Task: estimate the G0W0@r2SCAN (with r2SCAN's spin-orbit coupling added) result for Ra2MoO5 in Pna21.
Answer: theoretical min. direct gap (G0W0, incl. SOC) 4.64 eV and lowest direct bandgap relative to the fundamental bandgap (one-shot GW with spin-orbit interaction) 0.00 eV

Task: estimate the r2SCAN, of the electrons alone result for the lithium copper fluoride LiCuF<sub>4</sub> in I4/mcm, tetragonal.
Answer: refraction index 1.735 and birefringence 0.133

Q: What does r2SCAN+rVV10 give for the terbium indium antimonide Tb<sub>3</sub>InSb<sub>4</sub> in Pm-3m, cubic?
A: The volume per atom is 29.8 Å³ per atom.

Task: estimate the the Bethe-Salpeter equation (on r2SCAN's bands) result for AgHgNO<sub>3</sub> in Imm2, orthorhombic.
Answer: BSE binding energy of the lowest singlet exciton 0.565 eV, energy separation from S<sub>1</sub> to the first bright excitonic state 0.000 meV, total oscillator strength per unit volume of the lowest-energy bright exciton 2.93 per nm³, oscillator strength of the first bright exciton along its strongest polarization direction 8.8 per nm³ and energy of the lowest singlet exciton relative to the lowest triplet 211.6 meV

Q: What does derived from perturbation theory for the dielectric response (r2SCAN) give for α-V2O5 in Pmmn?
A: The refractive index for light polarised along the slowest principal axis is 2.48 and the max. principal BEC of V is 6.79 e.

Task: estimate the PBEsol result for NaTl2Bi in Fm-3m.
Answer: volume per atom 29.0 Å³ per atom

Task: estimate the r2SCAN, of the electrons alone, at long wavelengths result for GaPO<sub>4</sub> in Pnma, orthorhombic.
Answer: refraction index 1.730 and birefringence 0.035
In experiments on GaPO4 (cristobalite type), the refractive index is 1.56 (at 589 nm).

Task: estimate the r2SCAN+rVV10 result for 2H-NbSe2 in P63/mmc.
Answer: enthalpy of formation -1.01 eV atom⁻¹

Task: estimate the PBEsol result for intermetallic ScAg<sub>2</sub>Al in Fm-3m, cubic.
Answer: electron-phonon resistivity at 300 K along the direction of highest conductivity 18.10 uOhm cm, ρ<sub>max</sub>/ρ<sub>min</sub> over crystal directions 1.00, phonon-limited electrical resistivity at 77 K from the Ziman formula 3.41 uOhm cm, phonon-limited (1/ρ)(dρ/dT) at T = 300 K 0.35 % per K, electron momentum relaxation time at 300 K (Drude model) 11.4 fs and ħω_p (PBEsol) 4.86 eV

Q: What does a calculation of effective masses (r2SCAN on HSE06's structure, without spin-orbit coupling) give for zircon-type HfSiO<sub>4</sub>?
A: The lowest hole effective mass in any crystal direction is 1.89 m₀, the hole effective mass in the heaviest direction is 6.03 m₀, the energy separation between the highest and second-highest valence bands at the VBM k-point is 0.56 eV, the closest approach in energy of the next band to the lowest conduction band in the vicinity of the CBM is 0.00 eV and the minimum energy spacing between the highest and second-highest valence bands near the band edge is 0.18 eV.

Q: What does r2SCAN give for Ba<sub>2</sub>CuPO in P6<sub>3</sub>/mmc, hexagonal?
A: The magnetic moment per atom is 0.00 Bohr magnetons per atom.

Task: estimate the r2SCAN result for LiZn2Al in P-6m2.
Answer: theoretical bandgap 0.00 eV